First-principles data

With r2SCAN ΔSCF on r2SCAN+rVV10 geometries, we obtain for a surface Ni atom (bonded to 6 Al and 4 Ni, and to C of the adsorbate; 0.1 Å below the adsorbate-free surface's top heavy atom) beside reacted acetic acid (split into C2H3O (on Al and Ni) and OH (on Al and Ni)) on bare, unpassivated (110) NiAl (adsorbed at a surface density of 1.08 × 10¹⁴ per cm²) (remark: its lab check passed, but had no case like this; other products may be lower) a Ni 2p3/2 binding energy (referenced to the Fermi level, calibrated to one measured line) of 853.50 eV, a Ni 2p3/2 CLS relative to the substrate component of 0.63 eV, a ΔBE_initial(Ni 2p3/2) vs. substrate peak of 0.68 eV and a Ni 2p3/2 final-state shift vs. the substrate line of -0.05 eV.
Calculations on the pristine (010) facet of Pnma NiSi (smallest lattice constant b) with PBEsol ΔSCF on r2SCAN+rVV10 geometries (remark: its lab check passed, but had no case like this; the thin slab distorts; the surface is metastable, as it has a lower form; its calibration, in a metal, may not carry over) yield a bulk Ni 2p3/2 BE (interior line, vs. E$_F$, calibrated to one measured peak) of 853.66 eV.
Calculations on a surface Ni atom (bonded to 9 Ni; level with the surface's top heavy atom; one of 16 alike) of adsorbate-free Ni(111) with r2SCAN ΔSCF on r2SCAN+rVV10 geometries (remark: its calibration, in a metal, may not carry over; about the mean of a spin-split line) yield a Ni 2p3/2 binding energy (referenced to the Fermi level, calibrated to one measured line) of 851.83 eV.